Computed values

crystal & symmetry & case & functional & calculated E_gap [eV] & expt. \\
\hline
hexagonal Mg3N2 (magnesium nitride) & #194 & - & LAK & 2.22 & Mg3N2 (anti-bixbyite, Ia-3): band gap 2.8 eV \\
tetragonal Sc2GaSn3(001) surface & #141 & film 7.5 angstroms in thickness & r²SCAN & 0.00 & - \\
monoclinic PdAu6In2(100) surface & #12 & film 8.9 angstroms in thickness & r²SCAN+SOC & 0.00 & - \\
NiAu2 & - & (001)-oriented film, approximately 13 Å thick, with Ag on the outermost Au sites & GGA-PBEsol & 0.00 & - \\
VNi2Te3 & P21/m & sheet, 2 layers & HSE03 & 0.00 & - \\
PbCdSn2S4 & Pm & sheet, 1 layer & rVV10 & 0.69 & - \\
monoclinic SrCaSb2O2Se3 & #8 & - & GGA-PBEsol & 0.42 & - \\
orthorhombic In5N2PAs2(100) surface & #44 & film 3.9 angstroms in thickness & HSE & 2.20 & - \\